Computed values

Task: estimate the r²SCAN+rVV10 result for one Ne atom in amorphous Zr2Al2O7 (at one cell's lowest site, centred 2.14 Å from the nearest atom of the undisturbed glass, closest contact Ne to O 2.36 Å, at rest) (remark: a learned potential made the glass).
Answer: neon partial charge from Bader analysis -0.06 e, greatest distance moved by any atom of the glass 0.27 Å and E_strain (glass) 0.21 eV

Q: What does r²SCAN+rVV10 give for one Ne atom in vitreous Al2SiO5 (at one cell's bottleneck, in a ring of 2 Al, 3 Si and 5 O atoms, centred 1.62 Å from the nearest atom of the undisturbed glass, closest contact Ne to O 2.20 Å, at the transition state) (remark: a learned potential made the glass)?
A: The neon partial charge from Bader analysis is -0.06 e, the greatest distance moved by any atom of the glass is 0.58 Å and the E_strain (glass) is 0.56 eV.